DFT results

Mo3Te4(10-11)/tetragonal ZrO2(001)
functional: r2SCAN+rVV10
minimum atom–atom distance between film and substrate: 2.25 Å
interfacial dipole shift: -0.233 eV

Pt(111)/WSe2(0001)
functional: r2SCAN+rVV10
remark: this method failed a lab check: work of separation
work of separation: 1.04 J m⁻²

CaO(100) grown on HoN(100)
functional: r2SCAN+rVV10 with HSE06 band edges
remark: 4f levels left out
hole barrier from CaO into HoN: -2.72 eV
electron barrier from HoN into CaO: 1.76 eV

SrF2(111)/tetragonal ZrO2(101)
functional: r2SCAN+rVV10
work of separation: 0.989 J m⁻²
minimum atom–atom distance between film and substrate: 2.11 Å
interfacial dipole shift: -1.29 eV